First-principles data

Q: What does r2SCAN+rVV10 give for single Li atom on unsupported 1H-phase MoSe2 monolayer with a pore left by removing one Mo and its full shell of six Se (where it lands) (remark: this method missed its lab check)?
A: The out-of-plane distance from the centre plane of the sheet is 1.23 Å.

Task: estimate the r2SCAN+rVV10 result for single In atom on freestanding pristine monolayer 1T-ZrS2 (where it lands) (remark: this method missed its lab check).
Answer: out-of-plane distance from the centre plane of the sheet 3.45 Å

Task: estimate the r2SCAN+rVV10 result for one Ta atom on free-standing monolayer 1H-MoS2 with Nb in place of one Mo (at the transition state for passing through).
Answer: out-of-plane distance from the centre plane of the sheet 0.68 Å, Bader charge of Ta 1.57 e, Hirshfeld atomic spin moment, Ta 0.00 μ_B, total magnetization 0 μ_B, r_min(Ta–S) 2.25 Å and r_min(Ta–Mo) 2.50 Å

Task: estimate the r2SCAN+rVV10 result for single Re atom on freestanding pristine monolayer 1T-HfS2 (at the transition state for passing through).
Answer: out-of-plane distance from the centre plane of the sheet 0.42 Å, Bader charge of Re 0.16 e, Hirshfeld atomic spin moment, Re 0.58 μ_B, total magnetization 1 μ_B, r_min(Re–S) 2.36 Å and r_min(Re–Hf) 2.53 Å

Task: estimate the r2SCAN+rVV10 result for one Zr atom on free-standing pristine monolayer 1T-ZrS2 (at the transition state for passing through).
Answer: out-of-plane distance from the centre plane of the sheet 0.46 Å, Bader charge of Zr 1.78 e, r_min(Zr–S) 2.46 Å, minimum Zr-Zr distance 2.79 Å and sheet distortion energy (E_dist) 5.49 eV

Q: What does r2SCAN+rVV10 give for Sc single atom on pristine 1H-phase WSe2 monolayer, free-standing (at the transition state for passing through)?
A: The out-of-plane distance from the centre plane of the sheet is 2.07 Å, the Bader charge of Sc is 1.57 e, the Hirshfeld atomic spin moment, Sc is 0.15 μ_B, the total magnetization is 1 μ_B, the r_min(Sc–Se) is 2.39 Å and the r_min(Sc–W) is 2.71 Å.

Task: estimate the r2SCAN+rVV10 result for single Pb atom on freestanding pristine monolayer GaSe (where it lands) (remark: this method missed its lab check).
Answer: out-of-plane distance from the centre plane of the sheet 5.01 Å

Q: What does r2SCAN+rVV10 give for one Y atom on a free-standing h-BN monolayer with a four-atom vacancy (one N atom plus its three nearest neighbors removed) (at the transition state for passing through)?
A: The out-of-plane distance from the centre plane of the sheet is 0.05 Å, the Bader charge of Y is 2.23 e, the Hirshfeld atomic spin moment, Y is 0.04 μ_B, the total magnetization is 3 μ_B, the r_min(Y–N) is 2.37 Å and the r_min(Y–B) is 2.82 Å.

Q: What does r2SCAN+rVV10 give for single Zr atom on freestanding pristine monolayer 1T-PtS2 (at its deepest site)?
A: The out-of-plane distance from the centre plane of the sheet is 0.34 Å, the Bader charge of Zr is 2.10 e, the Hirshfeld atomic spin moment, Zr is 0.00 μ_B, the total magnetization is 0 μ_B, the r_min(Zr–S) is 2.45 Å and the r_min(Zr–Pt) is 2.53 Å.

Task: estimate the r2SCAN+rVV10 result for one V atom on free-standing graphene with a 555-777 divacancy (at the transition state for passing through).
Answer: out-of-plane distance from the centre plane of the sheet 0.00 Å, Bader charge of V 1.36 e, Hirshfeld atomic spin moment, V 1.06 μ_B, total magnetization 1 μ_B, r_min(V–C) 1.85 Å and sheet distortion energy (E_dist) 5.40 eV

Q: What does r2SCAN+rVV10 give for single Bi atom on free-standing graphene with a six-atom vacancy (one ring removed) whose 6 edge atoms are substituted by O (where it lands) (remark: this method missed its lab check)?
A: The out-of-plane distance from the centre plane of the sheet is 2.53 Å.

Q: What does r2SCAN+rVV10 give for single Pb atom on freestanding pristine monolayer 1T-SnS2 (where it lands) (remark: this method missed its lab check)?
A: The out-of-plane distance from the centre plane of the sheet is 3.22 Å.